First-principles data

gas-phase reaction e + GaClI → GaI + Cl⁺ + 2e by ωB97M-V//ωB97X-D3(BJ) (remark: not checked against measurements) → 0 K thermochemical threshold energy 15.15 eV
dissociative (e,2e) reaction of gas-phase ReS yielding Re⁺ and atomic S by r2SCAN-D4//ωB97X-D3(BJ) (remark: not checked against measurements; a ground state's spin is unsure) → 0 K thermochemical threshold energy 11.88 eV
ZrO₂ in the tetragonal P42/nmc structure with Ta replacing 6.25% of the cations and N replacing 3.12% of the anions, stress-free, one quasi-random Zr30Ta2O62N2 cell by LDA (remark: not checked against measurements) → smallest of the three pseudocubic lattice parameters 5.027 Å, length of the middle pseudocubic axis 5.031 Å, max(a_pc, b_pc, c_pc) 5.113 Å
SiO₂-covered Si(001) (model #2), Si atom (bonded to 1 O at 1.68 Å and 3 Si at 2.34 to 2.40 Å; 2.0 Å from the defect's centre; 2.7 Å into the Si from the interface) at a regular Si-Si bond with added Cl (charge +1; 1.5 Å into the Si from the interface) in a stack by PBEsol ΔSCF on HSE06 geometries (remark: atoms' shifts narrowly missed their lab check; one small model of the interface; the named bond stays whole, and another breaks; the frozen core made Si's shifts 12% too large in test molecules) → BE(Si 2p) − mean BE(Si 2p inside defect-free Si) 1.34 eV, Si 2p initial-state shift with respect to the average binding energy in the interior of the silicon without the defect 1.15 eV, screening contribution to the Si 2p binding-energy shift with respect to the average inside the silicon without the defect 0.19 eV
interstitial C atom just below the stepped (211) surface of iridium, 1.4 C atoms/nm², most stable site up to 2.15 Å deep by BEEF-vdW on rescaled rev-vdW-DF2 geometries (remark: the same calculation in rev-vdW-DF2 missed its lab check on pure metals) → ΔE_abs of C vs. gas-phase CH₄ − 2 H₂ (negative = exothermic) 2.38 eV, relative energy vs. surface C 1.06 eV
hydroxylated anatase TiO₂(001) surface (4.7 terminal OH/nm²), surface Ti atom (bonded to 6 O; 1.5 Å below the adsorbate-free surface's top heavy atom) beside the adsorbed product of the step O-H* + MoO2Cl2 → O-MoO2Cl* + HCl, coverage 0.78 per nm² by PBEsol ΔSCF on r2SCAN+rVV10 geometries (remark: its lab check passed, but had no case like this; the real surface's full reconstruction is left out; its calibration, in a metal, may not carry over; the product may have lower forms; less sure for a transition metal in a compound) → Ti 2p3/2 core ionization energy (relative to the vacuum level of the surface with no adsorbate, calibrated using one experimental peak) 462.99 eV
hydroxylated wurtzite ZnO(0001) surface with 5.6 OH per nm² in bridge sites by HSE06 ΔSCF on r2SCAN+rVV10 geometries (remark: the slab has an unscreened polarization field) → E_B(O 1s) (interior site ~5 Å deep, E_vac = 0, calibrated to one experimental line) 533.11 eV
Mn at the Σ3 (111)[1-10] symmetric tilt grain boundary (coherent twin) in fcc Cu, substituting for Cu, 6.02 solute atoms per nm² by GGA-PBEsol (remark: the solute's site lies off the boundary plane) → m_Mn, magnetic moment of the Mn solute 3.31 μ_B